Crystal	Case	Theory	Remark	Result
gaseous AlMe(PH3)	name: methyl(phosphine)aluminium	PBE0-D3(BJ)//ωB97X-D3(BJ)	not checked against measurements	IP_vert 6.96 eV; adiabatic ionisation potential (AIP) 6.47 eV
W (110), bare	reaction [C4H3N]H* + HfCp(NMe2)3 → [C4H3N]Hf(C5H5)(NMe2)2* + HNMe2 (HfCp(NMe2)3 = (cyclopentadienyl)tris(dimethylamido)hafnium) at a full inhibitor layer of pyrrole (bound by pyrrole → C4H4N* + ½ H2; 4.7 per nm²), less one molecule per cell,, supercell area 1.48 nm², p_gas = 10 Pa	transition-state theory on r2SCAN+rVV10	not checked against measurements; from a constrained structure, not a true saddle; with estimated vibrations	Arrhenius parameter Ea for the rate constant from the adsorbed state at 250 °C 0.60 eV; log10 of the pre-exponential factor for the reaction from the adsorbed state in s⁻¹ at 250 °C 8.2; log10 of the rate constant from the adsorbed state in s⁻¹ at 250 °C 2.4; lg(k_rev/s⁻¹), T = 250 °C 9.7; base-10 logarithm of the reactive sticking coefficient, 250 °C -6.3
missing oxygen atom in an amorphous InGaZnO₄ network quenched at 270 K/ps	averaged over sites	HISS + transition-state theory with r2SCAN prefactors	a learned potential made the glass; not checked against measurements	lg(k/s⁻¹) of lowest-barrier vacancy hopping at 100 °C in charge state +2 2.9; lg(k/s⁻¹) of lowest-barrier vacancy hopping at 250 °C in charge state +2 5.8; lg(k/s⁻¹) of lowest-barrier vacancy hopping at 400 °C in charge state +2 7.3
the reaction SiI2N(CH3)2* → SiIN(CH3)2* + I* on Si-terminated C54-TiSi2(111)	-	harmonic transition-state theory on rev-vdW-DF2	this method missed its lab check on barriers	log10 k_fwd (s⁻¹) at 200 °C 10.0; log10 k_fwd (s⁻¹) at 300 °C 10.5; log10 k_fwd (s⁻¹) at 400 °C 10.8; log10 of the site-normalized backward rate constant in s⁻¹ at unit coverages, 300 °C 9.5